Computed values

When scheelite-type PWO (space group No. 88) is calculated with HSE, the calculated minimum vertical band gap is 4.636 eV. Experimentally, it has a band gap of 3.9 eV (scheelite).

We ran LDA+U on Ga<sub>2</sub>MgS<sub>2</sub>Se<sub>2</sub> (space group No. 1) and found that its calculated minimum vertical band gap is 2.027 eV.

We ran PBEsol+D3(BJ) on C<sub>10</sub>H<sub>8</sub>BCl<sub>2</sub>N<sub>2</sub> (space group No. 2) (remark: doubtful: the gap is so narrow that the bands may be crossed or inverted) and found that its calculated minimum vertical band gap is 0.181 eV.

When Ga<sub>2</sub>SiO<sub>5</sub> (space group No. 62) (3 GPa) is calculated with HSE, the calculated minimum vertical band gap is 5.653 eV.

When Sr<sub>3</sub>Al<sub>3</sub>Ge<sub>2</sub>TaO<sub>14</sub> (space group No. 150) is calculated with r²SCAN, the calculated minimum vertical band gap is 4.867 eV.

We ran r2SCAN+D3(BJ) on Sn<sub>2</sub>HfS<sub>4</sub>Se<sub>2</sub> (space group No. 12) and found that its calculated minimum vertical band gap is 1.087 eV.

We ran PBEsol+D3 on Al<sub>2</sub>HgO<sub>4</sub> (space group No. 111) and found that its calculated minimum vertical band gap is 1.601 eV.

When GaIn<sub>3</sub>P<sub>4</sub>O<sub>16</sub> (space group No. 5) is calculated with HSE, the calculated minimum vertical band gap is 4.570 eV.

We ran SCAN0 on CoI<sub>3</sub> (space group No. 12) (uniaxial [010] strain of +0.8%) and found that its calculated minimum vertical band gap is 2.659 eV.

We ran r2SCAN+rVV10 on TiZr<sub>3</sub>O<sub>8</sub> (space group No. 65) and found that its calculated minimum vertical band gap is 3.088 eV.

When C<sub>18</sub>H<sub>12</sub>N<sub>2</sub>O<sub>2</sub> (space group No. 5) is calculated with rVV10, the calculated minimum vertical band gap is 2.779 eV.

We ran LDA (VWN) on Al<sub>2</sub>SeSCl<sub>2</sub> (space group No. 6) (uniaxial [010] strain of -1.2%) and found that its calculated minimum vertical band gap is 3.370 eV.

When HAlSO<sub>5</sub> (space group No. 15) is calculated with HSE, the calculated minimum vertical band gap is 8.359 eV and the reciprocal of the direction-averaged inverse hole effective mass is 2.272 m_0.

We ran HSEsol on C6H9NO4S (space group P21/c) and found that its calculated minimum vertical band gap is 4.903 eV.

When SnCs<sub>2</sub>F<sub>4</sub>I<sub>2</sub> (space group No. 139) is calculated with HSEsol, the calculated minimum vertical band gap is 3.868 eV.

When ScInTeS5 (space group P1) is calculated with HSE, the calculated minimum vertical band gap is 2.582 eV and the reciprocal of the direction-averaged inverse hole effective mass is 1.282 m_0.

We ran HSE on Zn2HgN6F6 (space group C2/m) and found that its calculated minimum vertical band gap is 5.311 eV.

We ran B3PW91 on BiSbO2Se (space group Cmmm) (-1.5% biaxial strain in the (001) plane) and found that its calculated minimum vertical band gap is 2.041 eV.

We ran HSE12s on Y2Si2O7 (space group Fd-3m) (+0.5% uniaxial strain along [110]) and found that its calculated minimum vertical band gap is 7.162 eV.

When HgLiFrTe<sub>2</sub> (space group No. 119) is calculated with HSE, the calculated minimum vertical band gap is 1.397 eV and the median photon energy of the optical transitions is 5.163 eV.

When InLiCs<sub>2</sub>Cl<sub>6</sub> (space group No. 225) is calculated with r2SCANh, the calculated minimum vertical band gap is 4.345 eV.

We ran DD-RSH-CAM on Si<sub>2</sub>H<sub>4</sub>O<sub>2</sub>SSe (space group No. 7) and found that its calculated minimum vertical band gap is 5.844 eV.

We ran HSE on Ti<sub>2</sub>ZrHfO<sub>8</sub> (space group No. 8) ((001) biaxial strain, ε = -2.4%) and found that its calculated minimum vertical band gap is 4.613 eV.

When hexagonal strontium nickelate is calculated with HSE, the calculated minimum vertical band gap is 3.324 eV and the reciprocal of the direction-averaged inverse hole effective mass is 2.587 m_0.